Calculations on Mg+Ti co-substituted GaN in the zinc blende structure (cation site fractions: Mg 4.17%, Ti 4.17%) (fully relaxed Ga44Mg2Ti2N48 supercell, one special quasi-random structure) with r²SCAN+rVV10 yield a Ga effective coordination number of 4.0, a mean Ga bond length of 1.945 Å, a Ti effective coordination number of 4.0, a mean Ti bond length of 1.923 Å, a Mg effective coordination number of 4.0 and a mean Mg bond length of 2.033 Å.
Calculations on a free-standing HfO2 slab (parent phase: tetragonal P42/nmc, orientation: (100), cation layers: 8) (indexed with a = 3.6 Å, b = 3.6 Å, c = 5.2 Å, (1×2) surface cell, unpassivated) with r²SCAN+rVV10 (remark: not checked against measurements; it may have no barrier to the lower form; only metastable) yield a mean cation Bader charge Q_B in cation layer 1 from the higher-vacuum-level side of 2.61 e, a mean cation Bader charge Q_B in cation layer 2 from the higher-vacuum-level side of 2.64 e, a mean cation Bader charge Q_B in cation layer 3 from the higher-vacuum-level side of 2.68 e, a mean cation Bader charge Q_B in cation layer 4 from the higher-vacuum-level side of 2.67 e, a mean cation Bader charge Q_B in cation layer 5 from the higher-vacuum-level side of 2.68 e and a mean cation Bader charge Q_B in cation layer 6 from the higher-vacuum-level side of 2.66 e.